DFT results

Calculations on a-In2O3–SiO2–Ga2O3–Al2O3 (38.5 mol% In2O3, 46.2 mol% SiO2, 8.5 mol% Ga2O3, 6.9 mol% Al2O3) with r2SCAN with HSE06's shift (remark: a learned potential made the glass) yield a refractive index at 633 nm of 1.829. With r2SCAN with HSE06's shift, we obtain for a-Si79N21 (density 2.382 g/cm³) (remark: a learned potential made the glass; this method failed a lab check: refractive index) a refractive index at 633 nm of 3.798. Calculations on amorphous In50Sn29Mg21 oxide with r2SCAN with HSE06's shift (remark: a learned potential made the glass) yield a refractive index at 633 nm of 2.050. Calculations on amorphous Si52C38H10 at 2.221 g/cm³ with r2SCAN with HSE06's shift (remark: a learned potential made the glass; this method failed a lab check: refractive index) yield a refractive index at 633 nm of 2.764. Calculations on a-Si47N24B15C14 (density 2.261 g/cm³) with r2SCAN with HSE06's shift (remark: a learned potential made the glass; this method failed a lab check: refractive index) yield a refractive index at 633 nm of 3.108. Calculations on a-In2O3–HfO2 (66.7 mol% In2O3, 33.3 mol% HfO2) with r2SCAN with HSE06's shift (remark: a learned potential made the glass) yield a refractive index at 633 nm of 2.088. With r2SCAN with HSE06's shift, we obtain for a-ZnO–SiO2–SnO2–Ga2O3 (37.6 mol% ZnO, 31.2 mol% SiO2, 23.7 mol% SnO2, 7.5 mol% Ga2O3) (remark: a learned potential made the glass) a refractive index at 633 nm of 1.817. With r2SCAN with HSE06's shift, we obtain for a-In2O3-Ga2O3-ZnO (molar ratio 48.1:37:14.8) (remark: a learned potential made the glass) a refractive index at 633 nm of 2.043. With r2SCAN with HSE06's shift, we obtain for a-In2O3-ZnO-Ga2O3 (molar ratio 73.2:21.4:5.4) (remark: a learned potential made the glass) a refractive index at 633 nm of 2.153. With r2SCAN with HSE06's shift, we obtain for a-Ga2O3-In2O3-ZnO (molar ratio 32.3:25.2:42.5) (remark: a learned potential made the glass) a refractive index at 633 nm of 1.987. With r2SCAN with HSE06's shift, we obtain for a-SnO2-Ga2O3-In2O3 (molar ratio 72.6:15.9:11.5) (remark: a learned potential made the glass) a refractive index at 633 nm of 2.042. Calculations on a-In2O3-ZnO-SnO2 (molar ratio 49.3:28.4:22.4) with r2SCAN with HSE06's shift (remark: a learned potential made the glass) yield a refractive index at 633 nm of 2.125. With r2SCAN with HSE06's shift, we obtain for a-In2O3–SnO2–Al2O3 (27.9 mol% In2O3, 52.9 mol% SnO2, 19.1 mol% Al2O3) (remark: a learned potential made the glass) a refractive index at 633 nm of 1.990. Calculations on a-SnO2-In2O3-Ga2O3 (molar ratio 74.2:17:8.8) with r2SCAN with HSE06's shift (remark: a learned potential made the glass) yield a refractive index at 633 nm of 2.075. Calculations on a-SnO2–ZnO–ZrO2 (50 mol% SnO2, 30 mol% ZnO, 20 mol% ZrO2) with r2SCAN with HSE06's shift (remark: a learned potential made the glass) yield a refractive index at 633 nm of 2.080. With r2SCAN with HSE06's shift, we obtain for a-SnO2–ZnO–Al2O3–Ga2O3 (43.2 mol% SnO2, 33.3 mol% ZnO, 12.3 mol% Al2O3, 11.1 mol% Ga2O3) (remark: a learned potential made the glass) a refractive index at 633 nm of 1.939. With r2SCAN with HSE06's shift, we obtain for a-ZnO-In2O3 (molar ratio 77.3:22.7) (remark: a learned potential made the glass) a refractive index at 633 nm of 2.157. Calculations on amorphous Si43H32N25 at 2.305 g/cm³ with r2SCAN with HSE06's shift (remark: a learned potential made the glass; this method failed a lab check: refractive index) yield a refractive index at 633 nm of 2.483. Calculations on amorphous B39H35N26 at 2.630 g/cm³ with r2SCAN with HSE06's shift (remark: a learned potential made the glass; this method failed a lab check: refractive index) yield a refractive index at 633 nm of 2.427. With r2SCAN with HSE06's shift, we obtain for amorphous Si71Sr19La10 oxide (remark: a learned potential made the glass) a refractive index at 633 nm of 1.612. With r2SCAN with HSE06's shift, we obtain for amorphous Ga79Si21 oxide (remark: a learned potential made the glass) a refractive index at 633 nm of 1.764. Calculations on a-In2O3–SnO2–Ga2O3–ZnO (21.2 mol% In2O3, 37 mol% SnO2, 15.8 mol% Ga2O3, 26 mol% ZnO) with r2SCAN with HSE06's shift (remark: a learned potential made the glass) yield a refractive index at 633 nm of 2.060. With r2SCAN with HSE06's shift, we obtain for a-SnO2-ZnO-In2O3 (molar ratio 50.8:45.6:3.6) (remark: a learned potential made the glass) a refractive index at 633 nm of 2.087. With r2SCAN with HSE06's shift, we obtain for amorphous N54Si46 at 2.934 g/cm³ (remark: a learned potential made the glass; this method failed a lab check: refractive index) a refractive index at 633 nm of 2.237.